Simulation summary

Compound; Space group; Case; Theory; Remark; Result
wurtzite aluminum nitride; -; defect pair of a S atom occupying a N lattice site and a Zr atom occupying an Al lattice site (SN–ZrAl), charge +1, spin 1/2, about Cs symmetry, nucleus: N with 3 Al at 1.85 to 1.87 Å and 1 Zr at 2.13 Å, 2.13 Å from the atom with the most spin; PBEsol on HSE06 geometries; -; "a_iso(¹⁴N) -1.06 MHz; axial part b of the ¹⁴N hyperfine interaction (A∥ = a_iso + 2b) 2.21 MHz; quadrupolar coupling constant CQ for nitrogen-14 -0.58 MHz; ∫(ρ↑ − ρ↓) dV over the atom's Voronoi cell 0.056 electrons"
β-Si3N4; P63/m; Al on Si's site next to Hf on Si's site, charge 0, spin 1/2, about Cs symmetry, nucleus: N with 1 Si at 1.72 Å, 1 Al at 1.86 Å and 1 Hf at 2.02 Å, with the most spin; r2SCAN on HSE06 geometries; in a test radical the isotropic part was over 25% off the all-electron value; "a_iso(¹⁴N) 36.8 MHz; axial part b of the ¹⁴N hyperfine interaction (A∥ = a_iso + 2b) 30.8 MHz"
zincblende boron nitride; -; defect pair of a C atom occupying a N lattice site and an O atom occupying a N lattice site (CN–ON), charge +1, spin 1/2, about C1 symmetry, nucleus: N with 4 B at 1.54 to 1.59 Å, 2.6 Å from the atom with the most spin; hybrid DFT (HSE06); -; "a_iso(¹⁴N) 5.07 MHz; axial part b of the ¹⁴N hyperfine interaction (A∥ = a_iso + 2b) 3.54 MHz; quadrupolar coupling constant CQ for nitrogen-14 0.49 MHz; quadrupolar asymmetry parameter ηQ 0.55; ∫(ρ↑ − ρ↓) dV over the atom's Voronoi cell 0.053 electrons; PAW-sphere s spin population of the atom 0.002 electrons"
wurtzite gallium(III) nitride; P63mc; Ru atom occupying a Ga lattice site (RuGa), charge 0, spin 1/2, about Cs symmetry, nucleus: N with 3 Ga at 1.91 to 1.95 Å and 1 Ru at 2.03 Å, 2.03 Å from the atom with the most spin, mean of 2 alike; hybrid DFT (HSE06); -; "a_iso(¹⁴N) 14.3 MHz; axial part b of the ¹⁴N hyperfine interaction (A∥ = a_iso + 2b) 4.34 MHz; quadrupolar coupling constant CQ for nitrogen-14 -0.62 MHz; quadrupolar asymmetry parameter ηQ 0.76; ∫(ρ↑ − ρ↓) dV over the atom's Voronoi cell 0.073 electrons; PAW-sphere s spin population of the atom 0.005 electrons"